DFT results

RPBE ΔSCF on r2SCAN+rVV10 geometries gives a Cl atom (bonded to W, and to 3 Mo of the surface) of intact adsorbed WCl5 on Mo(110), with half a layer of O in threefold hollows (2×1) (coverage 0.89 per nm²) (remark: its lab check passed, but had no case like this; partly dissociated, with a bond stretched by over 18%; at best metastable, as a reacted form is lower; may include a change of magnetic state) an E_B(Cl 2p3/2) (E_F = 0, calibrated to one experimental line) of 199.16 eV.
HSE gives a S_O center in zircon (ZrSiO₄) (remark: the host's gap may be too narrow) a (+4/+2) defect level above the top of the valence band of 1.46 eV, a (+4/+2) defect level below the bottom of the conduction band of 5.00 eV, a (+2/0) defect level above the top of the valence band of 1.78 eV and a (+2/0) defect level below the bottom of the conduction band of 4.68 eV.
r²SCAN gives the (310) face of silicon (No. 227) (18.1 Å slab with stepped termination, surface cell a = 10.18 Å, b = 10.18 Å, γ = 115°, one of its two surfaces, Si site at depth 0.79 Å from the outermost atom) a net Bader charge of -0.05 e and a nearest-neighbor Si-Si distance of 2.396 Å.
r2SCAN molecular dynamics predicts that one impact of a neutral 50 eV Ar atom on clean amorphous Al₂O₃ surface (target at 0 K, bombarded at normal incidence, line of incidence 0.79 Å from O (0.6 Å below the surface) and 0.88 Å from Al (1.2 Å below), depth zero at the highest host atom, negative on the vacuum side) (remark: one trajectory, not a mean; a learned potential made the glass) has an instantaneous depth of the bombarding particle 31.6 fs into the trajectory of 0.48 Å, an instantaneous depth of the bombarding particle 52.6 fs into the trajectory of 0.62 Å, an instantaneous depth of the bombarding particle 79.8 fs into the trajectory of 0.33 Å, an instantaneous depth of the bombarding particle 101.3 fs into the trajectory of -0.12 Å, an instantaneous depth of the bombarding particle 139.3 fs into the trajectory of -1.07 Å and an instantaneous depth of the bombarding particle 157.9 fs into the trajectory of -1.55 Å.
HSE predicts that an Au_Hf center in HZO (No. 7) (total spin moment of 0 μB in the -1 charge state and 1 μB in the -2 charge state) has a ΔQ in the one-dimensional configuration coordinate diagram (-1/-2) of 2.02 amu^½ Å and a largest atom displacement on changing charge state, -1/-2 of 0.17 Å.
r2SCAN ΔSCF on r2SCAN+rVV10 geometries gives a surface O atom (bonded to H and 2 Zn; 0.1 Å above the adsorbate-free surface's top heavy atom; one of 2 alike) beside the adsorbed product of the step O-H* + Sn(tBu)(NMe2)3 → O-Sn(tBu)(NMe2)2* + HNMe2 on hydroxylated (0001) surface of wurtzite ZnO with 5.6 bridging OH groups per nm² (adsorbate coverage of 0.92 per nm²) (remark: its lab check passed, but had no case like this; the slab has an unscreened polarization field; the slab's own field lowers the top's lines by roughly 0.2 eV against the substrate's; the product may have lower forms) an E_B(O 1s) (adsorbate-free surface E_vac = 0, calibrated to one experimental line) of 534.01 eV, an E_B(O 1s) − E_B(substrate O 1s) of 0.74 eV and an initial-state O 1s chemical shift referenced to the substrate signal of -0.19 eV.
optB88-vdW//rev-vdW-DF2 gives the reaction Ni(CH2CHCH2)(Cp)* → Ni(CH2CCH2)(Cp)* + H* on Ni-terminated δ-Ni2Si(100) (axes b < a < c) precovered with 13.4 Si per nm² (1.05 nm² cell) (remark: the same calculation in rev-vdW-DF2 missed its lab check on clean surfaces' barriers; the surface itself rearranges; it binds differently on the clean surface) a TS energy shift, covered minus clean surface, gas-referenced of 1.66 eV.
RPBE//rev-vdW-DF2 predicts that the reaction Zr(CH3O)(MeCp)2(CH3)* + H* → Zr(CH3O)(MeCp)(CH3)* + MeCpH* on Al-terminated D023-ZrAl3(110) (MeCpH: 1-methylcyclopentadiene) (remark: the path may rise further; only an estimate, as no saddle converged) has an E_a relative to separately adsorbed reactants of 1.95 eV.
PBEsol ΔSCF on r2SCAN+rVV10 geometries predicts that a Si atom (in H8NSi3; bonded to 3 H and N; one of 2 alike) of reacted trisilylamine (split into ClH8NSi3 (with Cl from the slab, with no bond to the surface) and H (on Ge)) on Cl/Si₀.₅Ge₀.₅(100)-(2×1) with two Cl per dimer, one on each atom (adsorbate coverage of 0.82 per nm²) (remark: not checked against measurements; one random arrangement of the alloy; other products may be lower) has a ΔBE(Si 2p3/2) vs. Si bonded to 3 H and N in SiH₃(NSi₂H₆)(g) of -0.91 eV.
HSE gives F_N–Mg_Ga in hexagonal gallium(III) nitride (charge 0, spin 1/2, about C1 symmetry, nucleus: N with 4 Ga at 1.94 to 1.95 Å, 1.95 Å from the atom with the most spin) (remark: this charge is never the stable one) a smallest-magnitude principal value of the ¹⁴N hyperfine tensor of 23.9 MHz, a ¹⁴N HFC principal value A_ii (second largest in magnitude) of 24.0 MHz, a largest-magnitude principal value of the ¹⁴N hyperfine tensor of 32.7 MHz and a core polarisation term of the ¹⁴N isotropic HFCC of -2.40 MHz.
DD-PBE0 on r2SCAN geometries gives silver interstitial in methylated silica glass (SiCOH) with two methyls per three silicon atoms (averaged over the lowest-energy site in each cell) (remark: not checked against measurements; the glass is a bond-switching model) a (+1/0) defect level above the top of the valence band of 6.23 eV and a (0/−1) defect level above the top of the valence band of 7.29 eV.
PBEsol + Kubo-Greenwood gives Al randomly substituted for Si in nickel disilicide (No. 225) (c = 12.1/100 per lattice site, or 18% relative to Si sites only, static ions, directional average) (remark: over 15% unsure, as the sampled cells differ; the extrapolation to zero broadening is over 20% unsure; functionals differ widely on it) a residual (zero-temperature) resistivity of 10.2 μΩ-cm and a concentration-normalised residual resistivity of the defects of 0.84 μΩ cm per % of sites.
DD-r2SCAN gives B on C's site next to Mg on Si's site in 4H-SiC (P63mc) (on the quasi-cubic site of C and the quasi-cubic site of Si, net spin 0 μB at charge -1 and 1 μB at charge -2, in a metastable form at charge -1) (remark: such values missed their lab check) a vertical emission energy for radiative electron capture at charge state -1 of 1.21 eV, a vertical photoionisation energy for electron release from charge state -2 of 2.05 eV, an E_em for hole capture at q = -2 (vertical, if radiative) of 1.45 eV and a vertical photoionization energy for hole emission from charge state -1 of 2.30 eV.
r²SCAN gives an Os_Si center in cobalt disilicide (No. 225) (rich limits from the elemental reference phases or the onset of spontaneous vacancy formation, neglecting secondary compound phases) (remark: not checked against measurements) a solution energy of Os under Co-rich conditions, relative to bulk Os of 0.32 eV and a solution energy of Os under Si-rich conditions, relative to bulk Os of 0.93 eV.
B3LYP-D4/C-PCM with no outer waters predicts that [Cr(C₂H₆NO)(H₂O)₄]²⁺(aq) (octahedral, quartet, ligand bound by 1 alcohol O and 1 amine N; ligand, in any protonation state: ethanolamine) has a highest harmonic vibrational frequency of 3802 cm^-1.
r²SCAN predicts that the (100) face of germanium (No. 227) (reconstructed surface, 8.03 × 8.03 Å in-plane cell, 19.9 Å slab cut between planes separated by 1.42 Å, germanium site 0.82 Å deeper than the outermost atom) has a net Bader charge of 0.03 e and a nearest-neighbor Ge-Ge distance of 2.445 Å.
r²SCAN gives an O atom (bonded to 1 In and 2 Ga; 2.86 Å from the defect) at an O vacancy (charge +2; the missing O was bonded to 3 In and 1 Ga; nearest metals In at 2.4 Å, In at 2.4 Å, Ga at 2.5 Å, In at 2.6 Å and Ga at 3.1 Å) in a-In-Ga-O (cation ratio In:Ga = 1:1) (remark: such values missed their lab check; a learned potential made the glass; includes a lasting rearrangement of the glass) a ¹⁷O quadrupolar coupling constant C_Q of 3.11 MHz and a quadrupolar asymmetry of 0.87.
HSE predicts that N on O's site next to Si on Hf's site in HfSiO4 (I41/amd) (charge -2, spin 1/2, about C1 symmetry, nucleus: O with 1 Si at 1.59 Å and 1 Hf at 2.07 Å, 2.81 Å from the atom with the most spin) has an a_iso(¹⁷O) of -51.4 MHz, a uniaxial hyperfine constant b of the oxygen-17 nucleus (A∥ = a + 2b) of -3.90 MHz, a ¹⁷O quadrupolar coupling constant C_Q of -2.76 MHz, a η_EFG of 0.13, a Voronoi atomic spin population ρ of 0.047 electrons and a local s-channel spin population (PAW-sphere projection) of 0.006 electrons.
r2SCAN+rVV10 predicts that Fe_5 cluster on monolayer MoSe₂ (lowest in energy among the heaped or upright isomers) has a minimum Fe-Fe interatomic distance in the cluster of 2.31 Å, a shortest distance to a surface Se atom of 2.40 Å, a Bader charge transfer from the cluster to the support (positive when the cluster loses electrons) of 0.92 e, a net Hirshfeld spin moment of the cluster of 15.8 Bohr magnetons and a metal–support adhesion energy of the whole cluster, with the free cluster held in its adsorbed shape (positive if bound) of 2.58 eV.
DFT-LDA predicts that a bilayer of GaSe-type In2SeTe (Te-In-In-Se from the bottom) on GaSe-type In2SeTe (Se-In-In-Te from the bottom) sliding from AbbA BccB to AbbA CaaC stacking (sites lettered from the bottom, anions in capitals) (remark: not checked against measurements; the LDA lacks long-range dispersion) has a binding energy between the layers of 11.01 meV/Å².
r2SCAN on r2SCAN+rVV10 geometries predicts that reacted HCOOH (split into CHO2 (on In) and H (on O)) on fluorinated bixbyite In2O3(111), with 3.4 bridging F per nm² (coverage 0.56 per nm²) (remark: other products may be lower) has an adsorbate-induced vacuum level shift relative to the adsorbate-free surface of -0.21 eV.
ωB97M-V/SMD//B3LYP-D4 predicts that the reaction of HF with Al(OH)F(H₂O)–OAl(OH)₂(H₂O) (model compound for Al₂O₃) that cleaves the Al–O linkage in aqueous solution (3 additional explicit H₂O, etchant at 1 mol L⁻¹, path starting with binding of the new group at the metal center) (remark: this method missed its lab check; includes the metal's uptake of water; the metal may hold too few waters; forms with a further bridge, which can be much lower, were left out) has a ΔE‡_el (separated reactants → TS1, Al-F bond formation) of -86.0 kJ mol⁻¹.
optB88-vdW//rev-vdW-DF2 predicts that Al(N(CH3)2)3 adsorbed on Al-terminated θ-CuAl2(001) precovered with 21.9 Cu per nm² (periodic surface cell of 1.83 square nanometres) (remark: the same calculation in rev-vdW-DF2 missed its lab check on clean surfaces; the surface itself rearranges; the layer has a lower arrangement that the search missed; the layer is metastable) has an energy of adsorption (negative = exothermic) of -3.06 eV and a change in adsorbate binding energy from the clean surface (positive = weakened, negative = strengthened) of -0.27 eV.
r²SCAN predicts that Ti substituting for Co at the coincidence interface of Si-terminated CoSi2(111) with Ru(0001) (most stable site, one solute atom per 0.86 nm², matched at 7:13 surface cells, rotated by 5.2°, Ru strained by 2% and 2%) (remark: an idealized interface, with no sites tried inside the Ru) has a shortest Ti–Si interatomic distance involving the solute of 2.57 Å, a shortest Ti–Ru interatomic distance involving the solute of 2.61 Å, an atoms-in-molecules (AIM) charge of the Ti solute atom of 1.37 e and a volume of the Voronoi polyhedron around the Ti solute of 15.5 Å³.